{"formula": "Rb4IrO4", "sg": "No. 12", "xc": "DFT (PBEsol)", "largest local spin magnetic moment μ_spin [Bohr magnetons]": 1.275}
{"formula": "zircon-type HoVO4", "case": "(100) slab, 7.1 Å film", "xc": "PBEsol+U+SOC", "largest local spin magnetic moment μ_spin [Bohr magnetons]": 3.826, "maximum magnitude of the site-projected orbital moment [Bohr magnetons]": 3.386}
{"formula": "BGe11N16", "sg": "No. 1", "xc": "WC", "remark": "doubtful", "largest local spin magnetic moment μ_spin [Bohr magnetons]": 0.095}
{"formula": "Ba2IrCuO6", "sg": "No. 87", "xc": "HSE12", "remark": "not the ground state", "largest local spin magnetic moment μ_spin [Bohr magnetons]": 1.461}
{"formula": "CaFeO2Cl", "sg": "No. 12", "case": "(100) slab, 9.4 Å film", "xc": "HSE06 hybrid DFT", "remark": "not the ground state", "largest local spin magnetic moment μ_spin [Bohr magnetons]": 4.048}
{"formula": "H8CdCuO4Cl4", "sg": "No. 2", "xc": "DFT (PBEsol)", "largest local spin magnetic moment μ_spin [Bohr magnetons]": 0.581}
{"formula": "MgSc2MnO6", "sg": "No. 148", "case": "(11-20) slab, 5.3 Å film", "xc": "DFT (PBEsol)", "largest local spin magnetic moment μ_spin [Bohr magnetons]": 2.377}
{"formula": "CmCl3", "sg": "No. 176", "xc": "r2SCAN meta-GGA", "largest local spin magnetic moment μ_spin [Bohr magnetons]": 6.779}